## Ag5S (Cmmm)
DFT-r2SCAN results
volume-normalized absorption cross section of a small nanosphere in water (400–700 nm): 21 μm²/μm³
volume-normalized absorption cross section of a small nanosphere in water (700–1350 nm): 7.9 μm²/μm³

## SmRu4B4 (I41/acd)
DFT-r2SCAN results
volume-normalized absorption cross section of a small nanosphere in water (400–700 nm): 12 μm²/μm³
volume-normalized absorption cross section of a small nanosphere in water (700–1350 nm): 3.4 μm²/μm³

## ZrNi6Ge6 (P6/mmm)
DFT-r2SCAN results
volume-normalized absorption cross section of a small nanosphere in water (400–700 nm): 13 μm²/μm³
volume-normalized absorption cross section of a small nanosphere in water (700–1350 nm): 4.8 μm²/μm³

## CaLaAu2 (P21/m)
DFT-r2SCAN results
volume-normalized absorption cross section of a small nanosphere in water (400–700 nm): 30 μm²/μm³
volume-normalized absorption cross section of a small nanosphere in water (700–1350 nm): 6.7 μm²/μm³